{"formula": "Al9PtNi2", "sg": "P4/mmm", "xc": "DFT (LDA)", "remark": "doubtful: it includes the strain energy of another functional's geometry", "energy of formation [eV per atom]": -0.29}
{"formula": "WMoSe2Te2", "sg": "P3m1", "xc": "GLLB-SC", "hole mass (harmonic mean over directions) [m_e]": 1.054}
{"formula": "CsTiTeSe", "sg": "Pmm2", "xc": "DFT-PBE", "density of states within about 0.2 eV of the Fermi level [states/eV per atom]": 0.645, "mean Fermi velocity [10⁵ m/s]": 1.180, "spin polarisation near the Fermi level [%]": 99.04, "largest spin moment on one atom [μB]": 1.262}
{"formula": "CoPtNi", "sg": "P3m1", "xc": "DFT-PBEsol", "net moment [μB per atom]": 0.91}
{"formula": "SnSi3", "sg": "P-4m2", "case": "+0.75% uniaxial strain along [110]", "xc": "GFN1-xTB (tight binding)", "volume [Å³ per atom]": 24.2}
{"formula": "ordered ZrS0.5Se1.5", "case": "two-dimensional (2D) nanosheet", "xc": "r2SCAN+rVV10", "calculated smallest direct gap [eV]": 1.016}
{"formula": "Fe3Co", "sg": "Cmmm", "case": "+1.5% uniaxial strain along [001]", "xc": "DFT (LDA)", "longest distance from Co to its first shell of neighbours [Å]": 2.397, "mean transverse strain [%]": -0.393}
{"formula": "Pb4S3Se", "sg": "Pmmm", "xc": "DFT-r2SCAN", "volume [Å³ per atom]": 27.4}
{"formula": "Ba2SbVO6", "sg": "Pm", "xc": "DFT-PBEsol", "lattice constant a [Å]": 3.993, "lattice constant b [Å]": 6.309, "lattice constant c [Å]": 7.203, "density [g/cm³]": 5.168, "mean distance to the nearest neighbour [Å]": 1.999, "β of the conventional cell [°]": 105.8}
{"formula": "MnZrO3", "sg": "R3c", "xc": "DFT-PBE", "lattice constant a [Å]": 5.403, "lattice constant c [Å]": 14.57, "density [g/cm³]": 5.250, "mean distance to the nearest neighbour [Å]": 2.067}
{"formula": "ordered InP0.25As0.5Sb0.25", "sg": "Amm2", "xc": "PET-OMat-S+D3(BJ) (machine-learned potential)", "volume [Å³ per atom]": 29.4}
{"formula": "ordered Hf0.75Ti0.25O2", "sg": "P-4m2", "case": "on the lattice of Hf3ZrO8", "xc": "DFT-r2SCAN", "hole mass (harmonic mean over directions) [m_e]": 1.541}
{"formula": "γ'-molybdenum monocarbide", "sg": "P63/mmc", "xc": "DFT-PBE", "density [g/cm³]": 8.543, "mean distance to the nearest neighbour [Å]": 2.198, "lattice constant a [Å]": 2.918, "lattice constant c [Å]": 11.38, "mean distance from the C site to its 6 nearest neighbours [Å]": 2.205, "experimental value": "a = 2.932, c = 10.97 Å (γ', TiAs type, 298 K); MoC (hexagonal): density = 9150 kg/m³"}
{"formula": "Ni3Fe", "sg": "Pmmn", "case": "+1.5% shear strain between [100] and [001]", "xc": "DFT-PBE", "net moment [μB per atom]": 1.19, "experimental value": "unstrained Ni3Fe (Cu3Au type, Pm-3m): saturation moment per atom = 1.2 μB (0 K, ordered state)"}
{"formula": "GeSb2Te4", "sg": "I-4m2", "xc": "LAK", "remark": "doubtful: it includes the strain energy of another functional's geometry", "energy of formation [eV per atom]": 0.15, "experimental value": "GeSb2Te4 (phase not stated): formation enthalpy = -92 kJ/mol"}
{"formula": "PdPt2Co3O6", "sg": "C2/m", "case": "+1.2% biaxial strain in the (001) plane", "xc": "DFT-PBEsol", "lattice constant a [Å]": 4.924, "lattice constant b [Å]": 8.529, "lattice constant c [Å]": 6.088, "density [g/cm³]": 10.38, "mean distance to the nearest neighbour [Å]": 1.916, "shortest distance from Pt to its first shell of neighbours [Å]": 1.980}